1. a-HfAl2O5, reaction Al-O + H2O → Al-OH + H-O of one molecule with one Al-O bond, at one 1.77 Å bond picked as typical, with the attacked Al bonded to 4 O, and the leaving O to 2 Al and 1 Hf at angles of 113° and 142° to the bond, at the transition state: r²SCAN+rVV10 (remark: a learned potential made the glass; other bonds change too; the attacked bond doesn't fully break; a higher saddle may lie on the way) QTAIM charge of the attacked Al center 2.48 e, AIM charge on the departing oxygen atom -1.52 e, Bader charge on the O atom of the molecule -1.46 e, transferred-H Bader charge 0.64 e
2. zincblende SiGe (space group #216), Cr in an interstitial position, ordered alloy, ground-state structure in each charge state: hybrid DFT (HSE06) (remark: not checked against measurements) defect relaxation volume in charge state +1 at EF = E_VBM 11.5 Å³, relaxation volume for q = +1, EF at the CBM 8.6 Å³, dE_f/dε_∥ ((001) biaxial strain, tension positive, charge state +1, EF = E_VBM) -79 meV/%, dE^f/dε under [110] uniaxial tension, charge state +1, EF = EV -38 meV/%
3. nitrided SiO2/Si(001), Si atom (bonded to 4 O at 1.60 to 1.62 Å; 5.7 Å into the amorphous SiO2 from the interface) in a stack: r²SCAN ΔSCF on HSE06 geometries (remark: atoms' shifts narrowly missed their lab check; one small model of the interface; the frozen core made Si's shifts 12% too large in test molecules; includes this model's interface dipole) Si 2p core-electron binding energy shift (ΔCEBE), with the average inside the silicon set to zero 4.24 eV
4. Hf_Mo point defect in suspended monolayer 2H-MoS2: r²SCAN+rVV10 (remark: not checked against measurements) E_f(q = 0), μ_Hf = μ(hcp Hf), μ_Mo = μ(bcc Mo) -0.37 eV
5. the gas-phase dissociative ionization e⁻ + GaCl2(SMe) → GaCl2⁺ + SMe + 2 e⁻: ωB97M-V//ωB97X-D3(BJ) (remark: not checked against measurements) thermochemical threshold Eth(0 K) 11.37 eV
6. AlMe2Cl adsorbed on chlorinated monoclinic HfO2(-111), with 2.3 terminal Cl and 6.9 bridging Cl per nm², coverage 0.76 per nm², intact: rev-vdW-DF2//r²SCAN+rVV10 (remark: not checked against measurements) adsorption energy referenced to half a gas-phase [AlMe2Cl]2 molecule -0.05 eV
7. reaction of adsorbed Mo(NH2)I with adsorbed H to produce adsorbed Mo(NH2) and HI on the Mo/N-terminated (001) surface of β-Mo2N: harmonic transition-state theory on rev-vdW-DF2 (remark: this method missed its lab check on barriers; the program warned about an electronic state; a much lower path may exist; no saddle, and the path may rise further) log10(kf/s⁻¹) at 200 °C, per site at unit coverages -24.2, log10(kf/s⁻¹) at 300 °C, per site at unit coverages -17.8, log10(kf/s⁻¹) at 400 °C, per site at unit coverages -13.3, log10 of the reverse reaction rate per site in s⁻¹ at unit coverages and 300 °C 3.5
8. GaN, H in an interstitial position, direction-averaged, defect charge -1, carrier-phonon scattering not included: r²SCAN + T-matrix and Boltzmann transport (remark: this method missed its lab check on dopants that give free carriers; the defect's scattering is probably a little low) lattice thermal conductivity κL (300 K, 1e17 defects/cm³) 240 W/(m·K), κ_lat(300 K) at a defect concentration of 1×10¹⁸ cm⁻³ 239 W/(m·K), lattice thermal conductivity κl (300 K, 1e19 defects/cm³) 225 W/(m·K), kph (300 K, defect conc. 1e20 cm⁻³) 158 W/(m·K), κph (T = 300 K, n_def = 1 × 10²¹ cm⁻³) 65.3 W/(m·K)